formula, symmetry, method, remark, net magnetic moment μ [μB per atom]
monoclinic SnW₂O₈, P2/c, HSE06, -, 0.00
trirutile-type NiTa₂O₆, -, r2SCAN, -, 0.00
CaYNi2Ge2, P-3m1, PBEsol, -, 0.00
cubic NdBi, Fm3̄m, r2SCAN+rVV10, 4f moments left out, 0.00
tetragonal NdGa₆, P4/nbm, r2SCAN+rVV10, 4f moments left out, 0.00
triclinic Sr₈Hg₇ZnS₁₆, P1̄, HSEsol, -, 0.00
Gd3Ni6Al2, Im-3m, r2SCAN, -, 2.04
tetragonal HoFeSi₃, I4mm, r2SCAN, 4f moments left out, 0.00
tetragonal Ca₁₆Al₂₄Cr₃MoO₆₄, I4̄, r2SCAN, -, 0.00
cubic HfZrRh₂, Fm3̄m, r2SCAN, -, 0.00
rhombohedral CaAg₆Sn₂, R3̄m, r2SCAN+rVV10, -, 0.00
monoclinic Mo₄O₁₁, Pc, r2SCAN+U, -, 0.03
CsBiO2, C2/c, r2SCAN, -, 0.00
tetragonal Mg₂PbSnP₄, I4̄, r2SCAN, -, 0.00
Sr2ZnAl, R3m, rev-vdW-DF2, -, 0.00
orthorhombic Cd₄TeS₃, Pmm2, HSE06+D3, -, 0.00
rhombohedral PbMgF₆, R3̄, r2SCAN, -, 0.00
orthorhombic Ba₂ZnAs₂, Ibam, HSE06, -, 0.00
monoclinic LaCuSe₂, P2₁/c, r2SCAN+rVV10, -, 0.00
monoclinic Sn₃SbSe₆, P2₁/m, r2SCAN+rVV10, -, 0.00
rhombohedral GaTaO₃, R3̄, r2SCAN+rVV10, -, 0.00
tetragonal TaNb₂W₂, I4/mmm, r2SCAN+rVV10, -, 0.00
rhombohedral Sr₄Ti₃Nb₂O₁₅, R3̄m, r2SCAN, -, 0.00
tetragonal TbNiB₄, I4/mmm, r2SCAN, 4f moments left out, 0.00
orthorhombic BiCu₃S₄, Pmn2₁, r2SCAN, -, 0.00
double perovskite Ba₂ZnMoO₆, -, r2SCAN+rVV10, -, 0.00
hexagonal Ti₅Ta, P6̄2m, r2SCAN, -, 0.00
tetragonal Nb₂Cu, I4/mmm, r2SCAN, -, 0.00
W3Te2, I4/mmm, optB86b-vdW, -, 0.00
monoclinic Na₂Zn₃SnAs₄, Cm, r2SCAN, -, 0.00
orthorhombic Ca₂In₂O₅, Pnma, r2SCAN, -, 0.00
Nb15OsB16, Cmm2, r2SCAN, -, 0.00